Simulation summary

## orthorhombic tungsten hexafluoride
rev-vdW-DF2 results
remark: has imaginary modes
maximum phonon frequency without non-analytical term correction (NAC): 736 cm-1
ZPE: 0.057 eV atom⁻¹
molar vibrational entropy at 298 K (per mole of formula units): 208.7 J/(mol K)

## BN (P-6m2)
rev-vdW-DF2 results
maximum phonon frequency without non-analytical term correction (NAC): 1456 cm-1
ZPE: 0.153 eV atom⁻¹
molar vibrational entropy at 298 K (per mole of formula units): 14.8 J/(mol K)

## V3P (P42/n)
rev-vdW-DF2 results
maximum phonon frequency without non-analytical term correction (NAC): 467 cm-1
ZPE: 0.050 eV atom⁻¹
molar vibrational entropy at 298 K (per mole of formula units): 89.5 J/(mol K)

## ZrCl4 (zirconium(IV) chloride) (P2/c)
rev-vdW-DF2 results
remark: has imaginary modes
maximum phonon frequency without non-analytical term correction (NAC): 400 cm-1
ZPE: 0.032 eV atom⁻¹
molar vibrational entropy at 298 K (per mole of formula units): 184.1 J/(mol K)

## high-pressure orthorhombic tungsten dioxide
rev-vdW-DF2 results
maximum phonon frequency without non-analytical term correction (NAC): 800 cm-1
ZPE: 0.074 eV atom⁻¹
molar vibrational entropy at 298 K (per mole of formula units): 50.1 J/(mol K)

## W2N (ditungsten nitride) (R-3m)
rev-vdW-DF2 results
maximum phonon frequency without non-analytical term correction (NAC): 602 cm-1
ZPE: 0.050 eV atom⁻¹
molar vibrational entropy at 298 K (per mole of formula units): 77.4 J/(mol K)

## VBr2 (vanadium(II) bromide) (C2/m)
rev-vdW-DF2 results
remark: open d shells are described poorly without a U
maximum phonon frequency without non-analytical term correction (NAC): 252 cm-1
ZPE: 0.027 eV atom⁻¹
molar vibrational entropy at 298 K (per mole of formula units): 112.4 J/(mol K)

## ZrBr3 (zirconium tribromide) (P63/mcm)
rev-vdW-DF2 results
remark: has imaginary modes; open d shells are described poorly without a U
maximum phonon frequency without non-analytical term correction (NAC): 247 cm-1
ZPE: 0.022 eV atom⁻¹
molar vibrational entropy at 298 K (per mole of formula units): 174.9 J/(mol K)

## VCl2 (vanadium dichloride) (C2/m)
rev-vdW-DF2 results
remark: open d shells are described poorly without a U
maximum phonon frequency without non-analytical term correction (NAC): 316 cm-1
ZPE: 0.037 eV atom⁻¹
molar vibrational entropy at 298 K (per mole of formula units): 89.3 J/(mol K)

## orthorhombic platinum hexafluoride (Pnma)
rev-vdW-DF2 results
remark: open d shells are described poorly without a U
maximum phonon frequency without non-analytical term correction (NAC): 666 cm-1
ZPE: 0.055 eV atom⁻¹
molar vibrational entropy at 298 K (per mole of formula units): 201.5 J/(mol K)

## ScB12 (scandium dodecaboride) (Fm-3m)
rev-vdW-DF2 results
maximum phonon frequency without non-analytical term correction (NAC): 1096 cm-1
ZPE: 0.116 eV atom⁻¹
molar vibrational entropy at 298 K (per mole of formula units): 123.9 J/(mol K)

## C40 TaSi2 (P6422)
rev-vdW-DF2 results
maximum phonon frequency without non-analytical term correction (NAC): 401 cm-1
ZPE: 0.046 eV atom⁻¹
molar vibrational entropy at 298 K (per mole of formula units): 72.5 J/(mol K)